Compound & System & Method & Remark & Result \\
\hline
MoF6/fluorinated α-Al2O3(0001) (15.3 bridging F nm⁻²) & non-dissociative adsorption, θ = 0.73 nm⁻² & r2SCAN+rVV10 & - & adsorption-induced deformation energy of the surface 0.00 eV; molecular deformation energy on adsorption 0.00 eV; interaction energy of the deformed adsorbate and surface -0.28 eV; non-local dispersion part of the adsorption energy -0.21 eV \\
reaction Ir(C2H4)(Cp)* → Ir(C2H4)* + (Cp)* on Al/Ir-terminated IrAl(110) & - & rev-vdW-DF2 & this method missed its lab check & ETS − EIS, with the adsorbed reactant as initial state 0.76 eV \\
amorphous In-Ga-O with In:Ga = 1:1 & O atom (bonded to 2 In and 1 Ga; 3.11 Å from the defect) at interstitial H (charge -1; as a hydroxyl; nearest metals In at 2.7 Å, In at 2.7 Å, Ga at 2.9 Å, In at 3.0 Å and In at 3.0 Å) & r2SCAN & such values missed their lab check; a learned potential made the glass; metals trap two of the electrons, and in HSE06 such forms are almost never as stable as charge +1 & oxygen-17 quadrupolar coupling C_Q 5.20 MHz; quadrupole asymmetry parameter η 0.59 \\
*CH2OH → *CHOH + *H on Mo5Si3(110) (Si-terminated) & - & rev-vdW-DF2 & not checked against measurements & ΔEr (each adsorbed species calculated separately) 0.00 eV \\
α-gallium nitride & - & r2SCAN & - & N-Ga bond length (4 nearest Ga atoms) 1.95 Å; N–Ga stretching force constant for the 4 nearest Ga neighbors 8.2 eV/Å² \\
reaction TiCl* + H* → Ti* + HCl* on Si-terminated TiSi(210) (axes b < c < a) & - & harmonic transition-state theory on optB88-vdW//rev-vdW-DF2 & the same calculation in rev-vdW-DF2 missed its lab check on barriers; no saddle was found on the path & 200 °C forward rate constant per site at unit coverages, log10(k/s⁻¹) -11.8; 300 °C forward rate constant per site at unit coverages, log10(k/s⁻¹) -7.0; 400 °C forward rate constant per site at unit coverages, log10(k/s⁻¹) -3.7; log₁₀(k_−1/s⁻¹), reverse step, per site with θ = 1 for each reacting adsorbate, T = 300 °C 12.3 \\
CH3C(CH3)NH* dissociation to CH3C(CH3)N* + H* over the hexagonal MoSi2(10-11) surface with Si termination & - & harmonic transition-state theory on rev-vdW-DF2 & this method missed its lab check on barriers & lg(k_fwd/s⁻¹) at 200 °C 4.6; lg(k_fwd/s⁻¹) at 300 °C 6.4; lg(k_fwd/s⁻¹) at 400 °C 7.7; log₁₀(k_−1/s⁻¹), reverse step, per site with θ = 1 for each reacting adsorbate, T = 300 °C 2.5; log10 of the probability of reaction per surface impingement from the gas at 300 °C 0.0 \\
gas-phase dissociation AlCl3(NMe3) → AlCl3 + NMe3 & - & B2GP-PLYP-D3(BJ)//ωB97X-D3(BJ) & not checked against measurements & dissociation energy at 0 K 1.94 eV \\
gas-phase dissociative ionization e⁻ + GeF(dmamp) → GeF + dmamp⁺ (rearranged) + 2 e⁻ & dmamp: 1-dimethylamino-2-methyl-2-propoxo & PBE0-D3(BJ)//ωB97X-D3(BJ) & not checked against measurements & reaction threshold energy from thermochemistry at 0 K 9.37 eV \\
SiF3I adsorbed on Si-terminated C49-TiSi2(021) (axes a < c < b) & - & optB88-vdW//rev-vdW-DF2 & the same calculation in rev-vdW-DF2 missed its lab check & adsorption energy (negative values indicate binding) -0.40 eV; formation energy referenced to gas-phase HF, SiH4, HI and H2 -5.00 eV \\
a-InGaZnO4 obtained at a quenching rate of 270 K ps⁻¹ & Ga atom (bonded to 4 O; 3.37 Å from the defect) at interstitial H (charge -1; as a hydroxyl; nearest metals Zn at 2.3 Å, In at 2.5 Å, In at 2.6 Å, In at 2.7 Å and In at 2.9 Å) & r2SCAN & such values missed their lab check; a learned potential made the glass; metals trap two of the electrons, and in HSE06 such forms are almost never as stable as charge +1 & gallium-71 quadrupolar coupling C_Q 11.9 MHz; quadrupole asymmetry parameter η 0.61 \\
single Ru adatom at a close-packed step of Cu(100) & - & r2SCAN+rVV10 & this method missed its lab check on metal adatoms; the adatom is metastable, as it's lower once it enters or rearranges the surface & adsorption energy at the step foot, relative to the free atom (negative = bound) -4.467 eV \\
interstitial hydrogen in amorphous indium gallium zinc oxide (In:Ga:Zn = 1:3:6) & per-site values, averaged & HISS & a learned potential made the glass; not checked against measurements; leaves out levels buried in the valence band, so may be too shallow; some of its traps are shallow in r2SCAN, and may ionise in a larger cell & filled Kohn-Sham defect level relative to the conduction band minimum (charge -1, as a hydroxyl beside two trapped electrons) -1.58 eV \\
single Cu atom on a pristine 2D GaSe sheet, one monolayer thick and freestanding & where the adatom comes to rest & r2SCAN+rVV10 & - & Bader partial charge of copper 0.28 e; Hirshfeld spin population of Cu, N↑ − N↓ 0.26 μ_B; N↑ − N↓ 1 μ_B; d_min(Cu–Se) 2.47 Å \\
Si-doped rocksalt GaN with Si on 12.5% of cation sites and charge-compensating cation vacancies on 4.17% & 0 GPa, Ga40Si6N48 quasirandom supercell, single configuration & r2SCAN+rVV10 & not checked against measurements & lattice parameter a 4.177 Å \\
baddeleyite-type hafnium oxide & Cu interstitial (Cu_i), spin-polarized, total moment 0 μB at charge state +3 and 1 μB at charge state +2 & DD-r2SCAN & - & ε(2+/3+) − Ev 0.89 eV; Ec − ε(2+/3+) 5.69 eV \\